DFT results

* zinc-blende Si₀.₅Ge₀.₅, interstitial W atom (Wᵢ), ordered alloy, spin-1/2 defect with charge +1, symmetry close to C_3v: r2SCAN on HSE06 geometries (remark: sensitive to the k-mesh) total net spin on germanium atoms 0.47 electrons, total net spin on silicon atoms 0.24 electrons, total net spin on tungsten atoms 0.29 electrons